Calculated properties

1. ScGe [Cmcm]: PBEsol shear elastic modulus 63 GPa, tensile modulus 156 GPa